[r2SCAN+rVV10] GaN(10-10)-supported Ru_4 cluster (bare support), most stable structure that is 3D or stands on the surface (remark: its magnetic state differs between methods): cluster-projected net spin moment, Hirshfeld scheme = 7.9 μB